Simulation summary

Cl-covered Si(111) with one Cl adsorbed on each first-layer Si atom, recoil ejection of Si from the surface, outward normal recoil of Si (4 Si-Si surface bonds, depth 2.83 Å below the top atom), cell area 1.15 nm², 0 K; r²SCAN molecular dynamics (remark: not checked against measurements); estimated residual outward kinetic energy of Si after escape, for a recoil energy of 14.1 eV 0.47 eV; estimated residual outward kinetic energy of Si after escape, for a recoil energy of 14.93 eV 1.14 eV; estimated residual outward kinetic energy of Si after escape, for a recoil energy of 16 eV 2.18 eV